r2SCAN gives a film with its surfaces parallel to the (11-20) planes of Sc4Pt2CuZn (film thickness ~9 Å, {110}-oriented with respect to the parent cubic axes, Au in place of the outermost Cu) a density of states within about 0.2 eV of the Fermi level of 0.743 states/eV per atom. PBEsol gives a (100)-oriented ordered In0.6Ga0.4Te surface (C2/m) (film thickness 10.9 Å) (remark: doubtful) a density of states within about 0.2 eV of the Fermi level of 0.235 states/eV per atom. BEEF-vdW gives a (001)-oriented Ag4Zn2Ga5 surface (C2/m) (film thickness 18.9 Å) a density of states within about 0.2 eV of the Fermi level of 0.344 states/eV per atom. r²SCAN+rVV10 predicts that the (010) surface of Zr2CoNi (P21/m) (8.0 Å film) has a density of states within about 0.2 eV of the Fermi level of 0.810 states/eV per atom. mBEEF gives Hf2FeIn (P4/mmm) a density of states within about 0.2 eV of the Fermi level of 0.771 states/eV per atom. r2SCAN predicts that the (010) surface of Ir2Si (Pnma) (4.0 Å film) has a density of states within about 0.2 eV of the Fermi level of 0.942 states/eV per atom. r2SCAN predicts that a (110)-oriented Zr3Ti2Ag surface (P4/mmm) (film thickness 4.3 Å) has a density of states within about 0.2 eV of the Fermi level of 1.069 states/eV per atom. HSE06 gives Ni7Cu2 (P-62m) a density of states within about 0.2 eV of the Fermi level of 0.438 states/eV per atom, a spin polarisation near the Fermi level of -49.42 % and a largest spin moment on one atom of 0.988 μB. HSE06 gives a (100)-oriented Pt2Au surface (I4/mmm) (film thickness 8.4 Å) a density of states within about 0.2 eV of the Fermi level of 0.728 states/eV per atom. MS-PBEl predicts that a film with its surfaces parallel to the (001) planes of VW (~9 Å slab cut parallel to the {110} planes of the cubic parent structure) has a density of states within about 0.2 eV of the Fermi level of 0.870 states/eV per atom. optB88-vdW predicts that Y2SiS (I41/amd) has a density of states within about 0.2 eV of the Fermi level of 0.204 states/eV per atom. HSE03 predicts that a two-dimensional crystal of NbMoS3Se (Pm) (2 layers thick) has a density of states within about 0.2 eV of the Fermi level of 0.400 states/eV per atom. mBEEF gives a film with its surfaces parallel to the (100) planes of BaRhPdSb2 (~9 Å thick, indexed on the ordered crystal's axes, outermost Rh replaced by Co) a density of states within about 0.2 eV of the Fermi level of 0.516 states/eV per atom, a spin polarisation near the Fermi level of -1.86 % and a largest spin moment on one atom of 1.538 μB. r²SCAN+SOC gives Sr2Ca6Ir (Fm-3m) (remark: doubtful) a density of states within about 0.2 eV of the Fermi level of 0.735 states/eV per atom. r²SCAN+rVV10 gives CoPtNi2Si5 (P3m1) a density of states within about 0.2 eV of the Fermi level of 0.359 states/eV per atom. TM gives a (010)-oriented NiSn2 surface (Pnma) (film thickness 4.0 Å) (remark: doubtful) a density of states within about 0.2 eV of the Fermi level of 0.764 states/eV per atom.